Calculated properties

the (010) orthorhombic Ni4Pt3Fe surface (Immm) (9.4 Å thick) was studied in HSE06, where its N(E) within ~0.2 eV of EF equals 0.286 states/eV per atom and its largest local magnetic moment (spin contribution) equals 3.696 Bohr magnetons.